First-principles data

GGA-PBEsol run on HfTi₃O₈ (space group C222), (100)-plane biaxial strain: +3% finished: cell volume per atom = 12 A^3/atom
GGA-PBEsol run on Sr₂TiN₂Br₂ (space group I4/mmm), +1.6% uniaxial deformation along [001] finished: length of lattice vector a = 4.104 Å, unit cell dimension c = 16.48 Å, ρ_calc = 4.918 g cm⁻³, mean nearest-neighbor separation = 2.432 Å, shortest N–neighbor distance in the first coordination shell = 2.052 Å, distance from N to its farthest first-shell neighbor = 2.052 Å